| compound | symmetry | functional | remark | result |
|---|---|---|---|---|
| Cu2BrI | P42cm | MS2 | - | hole effective mass (harmonic mean over directions) 0.814 m₀ |
| KSc2NbO6 | C2/m | r2SCAN+rVV10+SOC | doubtful | hole effective mass (harmonic mean over directions) 2.335 m₀ |
| Sn2Si3Ge3 | Cm | LDA | doubtful: the gap is so narrow that the bands may be inverted | hole effective mass (harmonic mean over directions) 0.105 m₀ |
| Ba2CaTe3 | P-3m1 | N12 | - | hole effective mass (harmonic mean over directions) 0.394 m₀; shear modulus (VRH average) 18.06 GPa; Hill Young's modulus EH 45.57 GPa; elastic stiffness c11 53.30 GPa; elastic stiffness c12 18.15 GPa |
| CaPbWO6 | P312 | HLE17 | doubtful | hole effective mass (harmonic mean over directions) 4.432 m₀ |
| Cs2NaLiS2 | P-4m2 | rMGGAC | - | hole effective mass (harmonic mean over directions) 1.384 m₀ |
| CsLiMgS2 | C2/m | r2SCAN+rVV10 | - | hole effective mass (harmonic mean over directions) 1.514 m₀ |
| InGaScP3 | P63mc | PBEsol | - | hole effective mass (harmonic mean over directions) 0.351 m₀; shear modulus (VRH average) 18.55 GPa; Hill Young's modulus EH 51.11 GPa; elastic stiffness c11 104.1 GPa; elastic stiffness c12 50.06 GPa |
| CsAgCaTe2 | I-4m2 | mBEEF | doubtful | hole effective mass (harmonic mean over directions) 1.054 m₀ |
| Hf2TiSeS5 | P1 | HSE03 | - | hole effective mass (harmonic mean over directions) 0.649 m₀ |
| LiCaYF6 | P3 | WC | doubtful | hole effective mass (harmonic mean over directions) 1.798 m₀ |
| InAl4AsPSb3 | Cm | LDA | doubtful | hole effective mass (harmonic mean over directions) 0.190 m₀ |
| LiZrIrSn | F-43m | mTASK | - | hole effective mass (harmonic mean over directions) 0.598 m₀ |
| Tl2SnPbTe3 | Cm | r2SCAN | doubtful | hole effective mass (harmonic mean over directions) 0.180 m₀ |
| Sn5CdS6 | C2/m | r2SCAN | doubtful | hole effective mass (harmonic mean over directions) 0.272 m₀ |
| B4N3P | Cm | GFN1-xTB (tight binding) | - | hole effective mass (harmonic mean over directions) 0.498 m₀; shear modulus (VRH average) 242.5 GPa; Hill Young's modulus EH 570.1 GPa; polycrystalline Poisson's ratio ν (Hill average) 0.175; empirical Vickers hardness estimate 36.62 GPa |